## bare monoclinic HfO2(-111), ordered monolayer of the carboxylic acid C9H18O2 (R-COOH → RCOO* + H*, R = octyl, H* on a surface anion), 4.58 molecules per nm², 2 per cell
r²SCAN+rVV10 on rev-vdW-DF2 geometries results
remark: not checked against measurements
energy change per molecule on reaction of the gas with the uncoated surface (negative if energy is released): -2.87 eV